Computed values

With DFT (LDA), we obtain for W2N [P63/mmc] (+3% biaxial strain in the (10-10) plane) a density of states within about 0.2 eV of the Fermi level of 0.570 states/eV per atom, an energy relative to the unstrained cell of 37.57 meV/atom and a mean in-plane stress, positive in tension of 16.68 GPa.